First-principles data

At the r²SCAN level, lead substituting for copper (site 2 of 2) in wurtzite-kesterite copper zinc silicon sulfide (site fraction 1/8) shows a substitutional energy of 2.63 eV.
At the r²SCAN level, zinc substituting for tungsten in HfWSi (Pnma) (site fraction 1/8) shows a substitutional energy of 1.05 eV.
At the HSE06 level, SrMnSb2 (P4/nmm) (remark: not the ground state) shows a magnetization M of 1.19 μB per atom.
At the r²SCAN level, a neutral manganese-on-aluminum antisite (12-fold site) in Mn2CoAl3 (P4/mmm) (supercell size: 24 atoms) shows an average outward displacement of the defect's nearest neighbors of 0.009 Å and a largest displacement of a host atom of 0.020 Å.